Relaxed structures from a DFT study of Be on B's site next to a vacancy of As in BAs (F-43m)

They can include metastable forms, forms that only their symmetry keeps from distorting, and reference structures, such as a clean host or a free molecule. Many lattices were held, and may come from another functional. Learned potentials proposed many of the starting structures, and made any amorphous part.

A supercell with the defect (107 As, 107 B and 1 Be atoms), relaxed in r2SCAN:
215
Lattice="0 14.3535 0 -14.3535 0 0 0 0 14.3535" pbc="T T T"
B -11.98 2.373 0.023
B -7.18 2.391 0
B -9.573 4.781 0.005
B -0.002 4.781 0.002
B -11.962 7.174 0
B -7.175 7.179 0
B -2.391 7.176 -0.001
B -7.178 11.962 0
B -9.573 14.351 0.002
Be -0.156 14.198 0.155
As -13.175 1.178 1.249
As -8.375 1.195 1.196
As -3.573 1.191 1.173
As -10.773 3.581 1.2
As -5.981 3.588 1.192
As -1.196 3.584 1.196
As -13.159 5.978 1.196
As -8.373 5.98 1.195
As -3.589 5.981 1.196
As -10.766 8.373 1.192
As -5.977 8.376 1.197
As -1.194 8.372 1.194
As -13.162 10.78 1.173
As -8.372 10.764 1.196
As -3.565 10.788 1.199
As -10.769 13.157 1.196
As -5.981 13.16 1.194
B -11.939 0.018 2.411
B -7.177 0 2.391
B -2.435 0.065 2.435
B -14.336 2.414 2.411
B -9.568 2.393 2.396
B -4.784 2.39 2.395
B -11.961 4.785 2.396
B -7.175 4.785 2.395
B -2.389 4.785 2.389
B -9.569 7.178 2.395
B -4.781 7.18 2.391
B 0 7.176 2.391
B -11.963 9.57 2.395
B -7.174 9.572 2.391
B -2.386 9.571 2.386
B -14.289 11.919 2.435
B -9.569 11.964 2.389
B -4.782 11.967 2.386
As -10.751 1.197 3.603
As -5.979 1.194 3.586
As -1.173 1.191 3.573
As -13.156 3.602 3.603
As -8.373 3.589 3.589
As -3.585 3.586 3.585
As -10.765 5.981 3.589
As -5.979 5.982 3.587
As -1.196 5.981 3.589
As -13.159 8.375 3.586
As -8.371 8.375 3.587
As -3.585 8.378 3.585
As -10.768 10.768 3.585
As -5.975 10.768 3.585
As -1.2 10.788 3.565
As -13.162 13.18 3.573
As -8.372 13.158 3.589
As -3.566 13.154 3.565
B -14.352 0.002 4.789
B -9.56 0.003 4.793
B -4.78 0.003 4.78
B -11.958 2.395 4.789
B -7.176 2.392 4.786
B -2.395 2.39 4.784
B -14.351 4.793 4.793
B -9.569 4.785 4.787
B -4.783 4.785 4.783
B -11.961 7.177 4.786
B -7.176 7.178 4.784
B -2.391 7.18 4.781
B -14.35 9.574 4.78
B -9.569 9.57 4.783
B -4.782 9.572 4.782
B -11.963 11.959 4.783
B -7.173 11.962 4.781
B -2.386 11.967 4.782
As -13.156 1.198 5.984
As -8.37 1.196 5.987
As -3.586 1.194 5.979
As -10.765 3.589 5.985
As -5.98 3.588 5.98
As -1.193 3.588 5.981
As -13.158 5.984 5.987
As -8.372 5.981 5.981
As -3.587 5.982 5.979
As -10.765 8.373 5.98
As -5.98 8.374 5.98
As -1.197 8.376 5.977
As -13.159 10.768 5.979
As -8.371 10.766 5.979
As -3.585 10.768 5.975
As -10.766 13.161 5.981
As -5.977 13.157 5.977
As -1.194 13.16 5.981
B -11.962 0 7.18
B -7.175 0 7.175
B -2.391 0 7.177
B -9.571 2.391 7.182
B -4.786 2.392 7.176
B -0.001 2.391 7.18
B -11.963 4.783 7.182
B -7.178 4.784 7.178
B -2.395 4.785 7.175
B -9.569 7.176 7.178
B -4.785 7.178 7.176
B 0 7.179 7.175
B -11.961 9.568 7.176
B -7.176 9.569 7.176
B -2.391 9.572 7.174
B -9.569 11.958 7.175
B -4.781 11.962 7.173
B 0.001 11.962 7.177
As -10.769 1.193 8.379
As -5.987 1.196 8.37
As -1.197 1.195 8.375
As -13.16 3.584 8.379
As -8.375 3.587 8.375
As -3.589 3.589 8.372
As -10.766 5.978 8.375
As -5.981 5.981 8.372
As -1.195 5.98 8.373
As -13.158 8.367 8.37
As -8.372 8.372 8.372
As -3.587 8.374 8.371
As -10.765 10.764 8.372
As -5.979 10.766 8.371
As -1.196 10.764 8.372
As -13.159 13.157 8.375
As -8.373 13.159 8.373
As -3.589 13.158 8.372
B -4.793 0.002 9.56
B -11.97 2.384 9.58
B -7.182 2.391 9.57
B -2.396 2.393 9.568
B -9.573 4.781 9.573
B -4.787 4.785 9.569
B -0.005 4.781 9.573
B -11.963 7.172 9.571
B -7.178 7.176 9.569
B -2.395 7.178 9.568
B -14.351 9.561 9.56
B -9.569 9.566 9.569
B -4.783 9.57 9.569
B -11.961 11.958 9.568
B -7.175 11.958 9.568
B -2.389 11.964 9.569
B -9.573 14.349 9.573
B -0.002 14.351 9.572
As -13.169 1.185 10.784
As -8.379 1.193 10.769
As -3.603 1.197 10.751
As -10.772 3.582 10.772
As -5.985 3.589 10.765
As -1.2 3.581 10.773
As -13.16 5.974 10.769
As -8.375 5.978 10.766
As -3.589 5.981 10.765
As -10.765 8.368 10.765
As -5.98 8.373 10.765
As -1.193 8.373 10.766
As -13.156 10.75 10.751
As -8.372 10.764 10.765
As -3.585 10.769 10.768
As -10.773 13.154 10.773
As -5.981 13.161 10.766
As -1.196 13.157 10.769
B -2.412 0.018 11.939
B -14.336 11.942 11.939
B -7.18 0 11.962
B -9.58 2.384 11.97
B -4.789 2.395 11.958
B -0.023 2.373 11.98
B -11.97 4.773 11.97
B -7.182 4.783 11.963
B -2.396 4.785 11.961
B -9.571 7.172 11.963
B -4.786 7.177 11.961
B 0 7.174 11.962
B -11.958 9.565 11.958
B -7.176 9.567 11.961
B -2.395 9.57 11.963
B -9.568 11.958 11.961
B -4.783 11.959 11.963
B -11.98 14.331 11.98
As -10.785 1.185 13.169
As -5.984 1.197 13.156
As -1.25 1.179 13.175
As -13.169 3.569 13.169
As -8.38 3.584 13.16
As -3.604 3.602 13.156
As -10.769 5.974 13.16
As -5.987 5.984 13.158
As -1.197 5.978 13.159
As -13.156 8.37 13.156
As -8.37 8.367 13.158
As -3.586 8.375 13.159
As -10.751 10.75 13.156
As -5.979 10.767 13.159
As -1.173 10.78 13.162
As -13.175 13.104 13.175
As -8.375 13.157 13.159
As -3.573 13.18 13.162
B -2.412 2.415 14.336
B -11.939 11.942 14.336
B -2.435 11.919 14.289
B -4.789 0.002 14.351
B -4.793 4.793 14.351
B -14.352 9.565 14.351
B -9.56 9.561 14.351
B -4.78 9.574 14.35
